First-principles data

When AlRuCoGe (F$\bar{4}$3m) is calculated with r2SCAN, the minimum cobalt–aluminum bond distance d$_{min}$ is 2.53 Å, the minimum cobalt–germanium bond distance d$_{min}$ is 2.53 Å and the minimum ruthenium–aluminum bond distance d$_{min}$ is 2.53 Å.